DFT results

Compound & Symmetry & Functional & Result \\
\hline
Ni$_{3}$CuRhTa & #160 & r2SCAN & heat of formation -0.24 eV per atom \\
PdPtHf$_{6}$ & #200 & optB86b-vdW & electronic density of states near the Fermi level (within about 0.4 eV) 1.080 states/eV per atom \\